DFT results

When SrNb2F11 (Ibam) is calculated with DFT-r2SCAN (remark: has imaginary modes), the minimum phonon frequency (negative if imaginary) is -43 1/cm.
When Bi4InSe7 (P-3m1) is calculated with r2SCAN+rVV10 (remark: has imaginary modes), the minimum phonon frequency (negative if imaginary) is -81 1/cm and the highest phonon frequency ω_max is 181 1/cm.
We ran DFT-r2SCAN on Sr2GaRuO6 (Fm-3m) (remark: has imaginary modes) and found that its minimum phonon frequency (negative if imaginary) is -108 1/cm and its highest phonon frequency ω_max is 819 1/cm.
We ran DFT-r2SCAN on SnNb3(PO4)6 (R3) (remark: has imaginary modes) and found that its minimum phonon frequency (negative if imaginary) is -50 1/cm.
When SrLaCuAlO5 (Pbcm) is calculated with DFT-r2SCAN (remark: has imaginary modes), the minimum phonon frequency (negative if imaginary) is -22 1/cm and the highest phonon frequency ω_max is 920 1/cm.
When SbS2 (C2/m) is calculated with r2SCAN+rVV10 (remark: has imaginary modes), the minimum phonon frequency (negative if imaginary) is -41 1/cm and the highest phonon frequency ω_max is 479 1/cm.
When GaGeF5 (Immm) is calculated with DFT-r2SCAN (remark: has imaginary modes), the minimum phonon frequency (negative if imaginary) is -168 1/cm, the highest phonon frequency ω_max is 616 1/cm and the highest long-wavelength LO phonon frequency ωLO is 616 1/cm.
When La4Sn2O (I4/mmm) is calculated with DFT-r2SCAN (remark: has imaginary modes), the minimum phonon frequency (negative if imaginary) is -49 1/cm and the highest phonon frequency ω_max is 420 1/cm.
When Ba3Ru2IrO9 (R-3m) is calculated with DFT-r2SCAN (remark: has imaginary modes), the minimum phonon frequency (negative if imaginary) is -30 1/cm.
We ran DFT-r2SCAN on NaGdTiO4 (P4/nmm) (remark: has imaginary modes) and found that its minimum phonon frequency (negative if imaginary) is -116 1/cm, its highest phonon frequency ω_max is 907 1/cm and its highest long-wavelength LO phonon frequency ωLO is 902 1/cm.
We ran DFT-r2SCAN on MgGa2 (P6_3/mmc) (remark: has imaginary modes) and found that its minimum phonon frequency (negative if imaginary) is -21 1/cm and its highest phonon frequency ω_max is 244 1/cm.
When SiSe (Imma) is calculated with r2SCAN+rVV10 (remark: has imaginary modes), the minimum phonon frequency (negative if imaginary) is -62 1/cm.